First-principles data

Task: estimate the ωB97X-D3(BJ) result for gaseous RuCl⁻ (quintet, anion of: ruthenium monochloride).
Answer: Hirshfeld charge of the ruthenium atom -0.48 e, Hirshfeld charge of the chlorine atom -0.52 e, spin population (Hirshfeld) of the ruthenium atom 3.83 and spin population (Hirshfeld) of the chlorine atom 0.17

Task: estimate the ωB97X-D3(BJ) result for gaseous RuOI2 (name: diiodooxoruthenium) (remark: a ground state's spin is unsure).
Answer: Hirshfeld charge of the ruthenium atom 0.41 e, Hirshfeld charge of the oxygen atom -0.18 e and Hirshfeld partial charge on each iodine atom -0.11 e

Task: estimate the ωB97X-D3(BJ) result for gaseous Ru(cod)(CO)2⁻ (doublet, anion of: dicarbonyl(1,5-cyclooctadiene)ruthenium).
Answer: Hirshfeld charge of the ruthenium atom 0.22 e, Hirshfeld charge on the 1,5-cyclooctadiene ligand -0.67 e, least positive Hirshfeld partial charge among the CO ligands -0.28 e, most positive Hirshfeld fragment charge of any coordinated CO -0.27 e, spin population (Hirshfeld) of the ruthenium atom 0.25 and Hirshfeld spin population on the 1,5-cyclooctadiene ligand 0.31

Q: What does ωB97X-D3(BJ) give for gaseous Ru(C2H4)⁻ (doublet, anion of: (ethylene)ruthenium)?
A: The Hirshfeld charge of the ruthenium atom is -0.49 e, the Hirshfeld charge of the ethene ligand is -0.51 e, the spin population (Hirshfeld) of the ruthenium atom is 1.05 and the Hirshfeld spin population on the ethylene ligand is -0.05.

Task: estimate the ωB97X-D3(BJ) result for gaseous Ru(CO) (name: carbonylruthenium).
Answer: Hirshfeld charge of the ruthenium atom 0.21 e, sum of Hirshfeld atomic charges over the CO ligand -0.21 e, spin population (Hirshfeld) of the ruthenium atom 1.98 and carbonyl ligand Hirshfeld spin population 0.02

Task: estimate the ωB97X-D3(BJ) result for gaseous RuH2F2⁺ (quartet, rearranged, cation of: difluorodihydridoruthenium).
Answer: Hirshfeld charge of the ruthenium atom 0.86 e, Hirshfeld q_min(H) 0.02 e, maximum Hirshfeld atomic charge q_max(H) 0.32 e, Hirshfeld q_min(F) -0.15 e, maximum Hirshfeld atomic charge q_max(F) -0.06 e and spin population (Hirshfeld) of the ruthenium atom 2.67

Task: estimate the ωB97X-D3(BJ) result for gaseous RuCpMe(CO)2 (name: dicarbonyl(cyclopentadienyl)(methyl)ruthenium).
Answer: Hirshfeld charge of the ruthenium atom 0.33 e, Hirshfeld charge on the Cp ligand -0.02 e, methyl ligand Hirshfeld charge q(Me) -0.18 e and Hirshfeld group charge per coordinated carbonyl -0.07 e

Task: estimate the ωB97X-D3(BJ) result for gaseous RuH2(CO)⁻ (doublet, anion of: carbonyldihydridoruthenium).
Answer: Hirshfeld charge of the ruthenium atom -0.10 e, Hirshfeld q_min(H) -0.33 e, maximum Hirshfeld atomic charge q_max(H) -0.15 e, sum of Hirshfeld atomic charges over the CO ligand -0.43 e, spin population (Hirshfeld) of the ruthenium atom 1.03 and lowest spin population on an individual hydrogen atom from Hirshfeld analysis -0.01

Q: What does ωB97X-D3(BJ) give for gaseous Ru(NH2)3 (name: triamidoruthenium)?
A: The Hirshfeld charge of the ruthenium atom is 0.49 e, the Hirshfeld charge per amido ligand is -0.16 e, the spin population (Hirshfeld) of the ruthenium atom is 0.95 and the spin population on each amido ligand from Hirshfeld analysis is 0.01.

Task: estimate the ωB97X-D3(BJ) result for gaseous Ru(allyl)I(CO)3 (name: (allyl)tricarbonyliodoruthenium).
Answer: Hirshfeld charge of the ruthenium atom 0.30 e, net charge on the allyl group from Hirshfeld population analysis -0.04 e, Hirshfeld charge of the iodine atom -0.28 e, least positive Hirshfeld partial charge among the CO ligands -0.01 e and most positive Hirshfeld fragment charge of any coordinated CO 0.01 e

Task: estimate the ωB97X-D3(BJ) result for gaseous RuCp(allyl) (name: (allyl)(cyclopentadienyl)ruthenium).
Answer: Hirshfeld charge of the ruthenium atom 0.33 e, Hirshfeld charge on the Cp ligand -0.13 e and net charge on the allyl group from Hirshfeld population analysis -0.19 e

Q: What does ωB97X-D3(BJ) give for gaseous Ru(allyl)Cl(CO)⁻ (doublet, anion of: (allyl)(carbonyl)chlororuthenium)?
A: The Hirshfeld charge of the ruthenium atom is 0.24 e, the net charge on the allyl group from Hirshfeld population analysis is -0.43 e, the Hirshfeld charge of the chlorine atom is -0.51 e, the sum of Hirshfeld atomic charges over the CO ligand is -0.30 e, the spin population (Hirshfeld) of the ruthenium atom is 0.99 and the Hirshfeld spin population on the allyl ligand is 0.02.

Task: estimate the ωB97X-D3(BJ) result for gaseous RuMe(CO)2⁻ (singlet, anion of: dicarbonyl(methyl)ruthenium).
Answer: Hirshfeld charge of the ruthenium atom 0.07 e, methyl ligand Hirshfeld charge q(Me) -0.42 e, least positive Hirshfeld partial charge among the CO ligands -0.34 e and most positive Hirshfeld fragment charge of any coordinated CO -0.31 e

Task: estimate the ωB97X-D3(BJ) result for gaseous Ru(CO)4⁺ (doublet, cation of: tetracarbonylruthenium).
Answer: Hirshfeld charge of the ruthenium atom 0.41 e, Hirshfeld group charge per coordinated carbonyl 0.15 e, spin population (Hirshfeld) of the ruthenium atom 0.97 and Hirshfeld-integrated spin density on each CO fragment 0.01

Task: estimate the ωB97X-D3(BJ) result for gaseous Ru(CO)4⁻ (doublet, anion of: tetracarbonylruthenium).
Answer: Hirshfeld charge of the ruthenium atom 0.05 e, least positive Hirshfeld partial charge among the CO ligands -0.27 e, most positive Hirshfeld fragment charge of any coordinated CO -0.26 e, spin population (Hirshfeld) of the ruthenium atom 0.31, lowest net spin Nα − Nβ on one CO ligand (Hirshfeld partitioning) 0.11 and highest CO ligand spin population (Hirshfeld) 0.24

Q: What does ωB97X-D3(BJ) give for gaseous Ru(OH)3 (name: trihydroxoruthenium)?
A: The Hirshfeld charge of the ruthenium atom is 0.58 e, the net Hirshfeld charge per coordinated OH group is -0.19 e, the spin population (Hirshfeld) of the ruthenium atom is 0.95 and the Hirshfeld spin population ρs of each hydroxo group is 0.03.